Simulation summary

rev-vdW-DF2 on r2SCAN+rVV10 geometries predicts that the reaction Si-O + H2 → Si-H + H-O of one molecule with one Si-O bond in amorphous-phase MgSiO3 (at a representative 1.63 Å Si–O bond, with the attacked Si coordinated by 4 O, and the leaving O by 1 Si and 2 Mg at 117° and 125° to that bond) (remark: not checked against measurements; a learned potential made the glass; the search is unsure in glasses with a metal) has a reactant complex energy with respect to the isolated molecule and the empty glass of 0.48 eV.

rev-vdW-DF2 predicts that Al(N(CH3)2)I2/Al-terminated D0₂₃-ZrAl3(110) (remark: this method missed its lab check; some starts fell apart, so it may be short-lived) has a chemisorption or physisorption energy (negative if bound) of -2.84 eV and an energy of formation from Al(s), CH4(g), NH3(g), HI(g) and H2(g) of -3.17 eV.

rev-vdW-DF2//r2SCAN+rVV10 predicts that the etch step *AlBr + HBr(g) → *AlBr-Br + H (on 1 N), where Br is shared with Al (HBr splitting its H-Br bond; once the site has reacted with 1 HBr) on pristine AlN(10-10) (0.93 nm² supercell) (remark: not checked against measurements; a barrierless path may exist; the molecule first splits at other atoms) has an Ea from an intermediate of 0.19 eV and a transition-state energy relative to the separated reactants of -0.70 eV.

r2SCAN meta-GGA gives Au interstitial migration in rutile GeO2 (path: the lowest for long-range travel along one line, charge +1) (remark: not checked against measurements) a lowest principal value of the migration dipole tensor, P_saddle − ⟨P_ground⟩ with the ground state averaged over its orientations (positive when it dilates the lattice) of -11.4 eV, a ΔP2 (ΔP1 ≤ ΔP2 ≤ ΔP3), principal values of the saddle-point elastic dipole minus the orientation-averaged ground-state dipole, positive = expansive of -3.2 eV and a largest eigenvalue of ΔPij = Pij(saddle) − ⟨Pij(ground state)⟩ averaged over orientations (positive for lattice expansion) of 1.8 eV.

LAK on r2SCAN geometries gives an O atom (bonded to 1 In and 2 Ga at 1.78 to 2.15 Å) in amorphous In-Ga-Zn-O (In:Ga:Zn = 1:4:1) (quenched, defect-free, sample ID 4) (remark: such values missed their lab check; a learned potential made the glass) a C_Q(¹⁷O) of 4.71 MHz.

r2SCAN on HSE06 geometries gives a vacancy–H defect pair (V_{Al}–H_{i}) in theta-Al2O3 (charge -1, spin 1/2, on the Al site with 4 O at a mean 1.77 Å, about Cs symmetry, nucleus: Al with 4 O at 1.75 to 1.80 Å, 4.32 Å from the atom with the most spin, mean of 2 alike) a quadrupole coupling constant CQ(²⁷Al) of 5.34 MHz and a spin density integrated over the atom's Voronoi cell of 0.001 electrons.

binary-encounter-Bethe (BEB) theory on G0W0 levels//ωB97X-D3(BJ) predicts that gaseous InMe(NHtBu) (name: (tert-butylamido)(methyl)indium) (remark: not checked against measurements) has a rate coefficient for ionization by electron impact (Maxwell–Boltzmann distribution, k_BT_e = 2 eV) of 1.1e-15 m³/s, a rate coefficient for ionization by electron impact (Maxwell–Boltzmann distribution, k_BT_e = 3 eV) of 6.5e-15 m³/s, a rate coefficient for ionization by electron impact (Maxwell–Boltzmann distribution, k_BT_e = 5 eV) of 3.6e-14 m³/s and a rate coefficient for ionization by electron impact (Maxwell–Boltzmann distribution, k_BT_e = 10 eV) of 1.7e-13 m³/s.

DFT (PBEsol) gives a Si dopant on a Zr site (Si_{Zr}) in monoclinic ZrO2 (No. 14) (charge-neutral defect, Si displaced from the lattice site after relaxation) an interatomic distance between Si and the closest of the oxygen atoms neighboring it or its unrelaxed position of 1.66 angstrom, a Si–O stretching force constant for the nearest O among the neighbors of Si and of its initial site of 18.3 eV/Å², a silicon–oxygen separation (2nd closest O atom neighbouring Si or its initial position) of 1.67 angstrom, a spring constant for stretching between silicon and the 2nd closest oxygen atom adjacent to it or to its initial position of 16.7 eV/Å², a d(Si–O) for the 3rd closest O neighboring Si or its starting site of 1.71 angstrom and a Si–O bond-stretching force constant (3rd closest O atom among the neighbours of Si and of its original site) of 12.0 eV/Å².

HISS predicts that a Si dangling bond (backed by two Si and one O) with added H near the interface of Hf0.5Zr0.5O2/SiO2 on Si(001) (0.5 Å into the Si from interface 4, the lower (001) face of Si against SiO2) (remark: one site in one model; a lower structure may be missing; the same calculation in HSE06 missed its lab check) has a detachment energy of hydrogen as a free atom, with the charge state staying at 0 of 3.70 eV, an Eb vs. free H atom (EF = EV of Si, positive if bound) of 3.34 eV, a binding energy relative to an isolated H atom with the Fermi level at Si midgap (positive = bound) of 3.70 eV and a binding energy Eb with respect to a free H atom (EF at the Si CBM, Eb > 0 if bound) of 3.70 eV.

DFT (PBEsol) gives a Ge–vacancy defect pair (Ge_{Al}–V_{Al}) in AlAs (in the lowest-energy configuration along its migration path) (remark: not checked against measurements) a relaxation volume (charge state -2, electron reservoir at the VBM) of -16.8 Å3 and a defect relaxation volume in charge state -2 at EF = E_CBM of -9.4 Å3.

r2SCAN+rVV10 predicts that a bilayer of MoSiGeN4 (N-Ge-N-Mo-N-Si-N from the bottom) on MoSiGeN4 (N-Si-N-Mo-N-Ge-N from the bottom) in AbBcBbA AcCbCcA stacking (stacking listed bottom to top, anions in uppercase) (remark: not checked against measurements) has an E − E(AbBcBbA BaAcAaB) of 89.50 meV per unit cell and an interlayer separation measured between the facing planes of atoms of 3.381 angstrom.

rev-vdW-DF2 predicts that the reaction CH2CHNCCH2* → CH2CNCCH2* + H* on Co/Si-terminated CoSi2(110) has a carbon-hydrogen distance in the activated complex (bond being broken) of 1.72 angstrom, an absolute value of the transition-state imaginary frequency, frozen slab of 720 cm-1, a total net Bader charge of the adsorbed species in the TS geometry of -1.94 e and a ZPE(TS) − ZPE(reactant state) of -0.18 eV.

r2SCAN meta-GGA predicts that an O atom (bonded to 2 In and 2 Ga; 3.16 Å from the defect) at an O vacancy with one H 4.0 Å away (charge -1; as H on metal; the missing O was bonded to 2 In and 1 Ga; the metals nearest to the vacant site are Zn at 1.7 Å, In at 2.0 Å, In at 2.5 Å, Zn at 3.0 Å and Ga at 3.5 Å) in amorphous InGaZnO4 (cooled at 270 K/ps) (remark: not checked against measurements; a learned potential made the glass; it may ionize in a larger cell; metals trap two of the electrons, and in HSE06 such forms are almost never as stable as charge +1; without the cell's charged background, about 0.2 eV higher per unit of positive charge; with the core hole its sign may differ) has an initial-state O 1s core-level binding energy shift relative to the O average in the defect-free film of 0.51 eV and an initial-state ΔBE(O 1s) vs. the same atom without the defect of 0.06 eV.

PBEsol on HSE06 geometries gives a pair made of an Al dopant on a Si site and a vanadium dopant on a Si site in 4H-SiC (No. 186) (4H polytype, charge -1, spin 1/2, on the hexagonal site of Si and the quasi-cubic site of Si, about Cs symmetry, nucleus: V with 4 C at 1.92 to 1.98 Å, part of the defect and with the most spin) (remark: not checked against measurements) a ⁵¹V nuclear quadrupole coupling constant (NQCC) of -4.73 MHz.

harmonic transition-state theory on rev-vdW-DF2 predicts that the reaction Si2H6* → SiH3SiH2* + H* on Ir(111) precovered with 2.5 Me-amd per nm² (1.61 nm² cell, Me-amd: N,N'-dimethylacetamidinate) (remark: this method missed its lab check on clean surfaces' barriers; a bond is so stretched that an adsorbate may be little more than its pieces; the saddle is mainly another motion than the bond's breaking; further bonds break past the saddle) has a base-10 logarithm of the per-site reverse rate constant in s⁻¹ at 300 °C and unit coverages of -8.3.

r2SCAN+rVV10 gives the band of the bend of OH bonded to Si (the higher in wavenumber of 2 such; one mode per cell) at the reacting site before the step O-H* + O-Ru(EtCp)* → (O)2Ru* + EtCpH (earlier: Ru(EtCp)(dmpd) binds at O-H and loses dmpd as Hdmpd; dmpd = 2,4-dimethylpentadienyl) on amorphous SiO2 surface model (OH coverage = 4.1 nm⁻²) (1.5 nm² supercell) (remark: not checked against measurements; one small patch, and a learned potential made the glass) an IIR per cell (E ⊥ surface) of 9.7 km/mol.

HSE06 on r2SCAN geometries predicts that H-doped cubic SrTiO3 (Pm-3m) with 4.17% of the O sites substituted (2.1×10²¹ cm⁻³) (neutral dopants on a regular lattice, r2SCAN cell of the dopant-free crystal, SOC off) (remark: not checked against measurements) has a number of free electrons donated by each dopant atom of 1 and a calculated band gap Eg of the undoped host of 3.307 eV.

harmonic transition-state theory on r2SCAN+rVV10//rev-vdW-DF2 gives CH3CH2OH* dissociation to CH3CHOH* and H* on the PhEt-covered Mo(110) surface (1.7 PhEt/nm²) (1.75 nm² cell, PhEt: ethylbenzene) (remark: the same calculation in rev-vdW-DF2 missed its lab check on clean surfaces' barriers; the search may have missed a lower arrangement of the layer; any barrier to entering the layer is left out) a log10 of the reactive uptake coefficient at 300 °C, excluding site blocking by the layer of -1.9.

HSE06 ΔSCF on r2SCAN+rVV10 geometries predicts that a Sn atom (in ClHOSn; bonded to O and Cl, and to 2 O of the surface) of the adsorbed product of the step O-SnCl3* + H2O → O-SnCl2(OH)* + HCl (earlier: SnCl4 binds at O-H and loses Cl as HCl) on hydroxylated (0001) surface of wurtzite ZnO with 5.6 bridging OH groups per nm² (surface concentration Γ = 0.92 nm⁻²) (remark: not checked against measurements; the slab has an unscreened polarization field; the product may have lower forms; less sure, as electrons probably drifted into a level that the hole pulls down) has a Sn 3d5/2 BE shift from Sn with 4 bonded Cl neighbors in SnCl4 vapor of -4.91 eV.

r2SCAN+rVV10 gives a (001)-oriented anatase TiO2/ZrO2 superlattice (2/1 cation-layer repeat, stress σ = 0, SG C2/c, ideal anatase axes, a ≤ b) (remark: this method missed its lab check) a soft TO mode frequency for E ∥ a of 225 cm-1, a b-axis soft-mode frequency of 225 cm-1, a c-axis soft-mode frequency of 162 cm-1, a soft-mode share of the a-axis lattice permittivity of 0.17, a relative weight of the soft mode in the phonon part of the permittivity (E ∥ b) of 0.17 and a Δε_soft/ε_ion along c of 0.10.

HISS predicts that N on O's site in anatase TiO2 (I41/amd) (net spin 1 μB at charge +2 and 0 μB at charge +1, in a metastable form at charge +1) (remark: one charge is never the lowest (negative U); it has rearranged away from the named sites; a lower electronic state was found; one vibration describes it poorly; such values missed their lab check) has a Huang–Rhys factor S for relaxation in charge state +2 from the geometry of charge state +1 of 58, an energy of the effective phonon mode at charge +2, 1D configuration coordinate for the +2/+1 transition of 23 meV, a Huang–Rhys factor S for relaxation in charge state +1 from the geometry of charge state +2 of 36 and an energy of the effective phonon mode at charge +1, 1D configuration coordinate for the +2/+1 transition of 37 meV.

HSE06 on r2SCAN geometries predicts that an extra La atom in amorphous MgSiO3 (mean over cells' lowest sites) (remark: not checked against measurements; a learned potential made the glass; charge or spin leaves the guest in some cells; an electronic state is unsure) has an ε(0/+1) − Ev of 5.38 eV.

DFT (PBEsol) gives C at the Σ5 (210)[001] symmetric tilt grain boundary in fcc Ag (one solute atom per 0.75 nm²) (remark: only its sign in r2SCAN was checked against measurements) a Rice-Wang change in work of separation per solute atom, solute at its most stable site on either fracture surface (negative if embrittling) of 0.00 eV.

HSE06 hybrid DFT gives missing O atom with F added, near the boundary of amorphous HfO2 on amorphous SiO2 (at a depth of 2.7 Å in amorphous HfO2 from interface 1) (remark: one site in one model; not checked against measurements) a detachment energy of fluorine as a free atom, with the charge state staying at +1 of 6.58 eV and a detachment energy of fluorine as a free atom, with the charge state staying at 0 of 6.11 eV.